Calculated properties

freestanding (110)-oriented tetragonal Hf0.5Zr0.5O2 (P42/nmc) thin film with a thickness of 6 cation layers, hkl relative to a 3.6 Å × 3.6 Å × 5.2 Å cell, alternating Hf and Zr cation planes, each surface covered with 1 HF per 26 Å² cell
functional: r²SCAN on r²SCAN+rVV10 geometries
remark: not checked against measurements; the bare film is only metastable; it may have no barrier to the lower form; only metastable
adsorption energy per HF relative to the bare film (negative if favorable): -2.396 eV